Calculated properties

| Formula | System | Theory | Remark | Energy of the activated complex (ref. charge-neutral passivated site alone and free NH3) [eV] |
|---|---|---|---|---|
| unsaturated bond on a Si atom bonded to three O atoms, close to the interface of SiO2 on Si0.75Ge0.25(110) strained to match Si | 4.3 Å into the amorphous SiO2 from interface 2, total charge 0, reaction: Si-H + NH3 → Si-NH2 + H2 | r2SCAN+rVV10 | one path at one site in one model; an end point may not be fully relaxed; may include a change elsewhere in the stack; more than one step, with one saddle converged; not checked against measurements | 1.26 |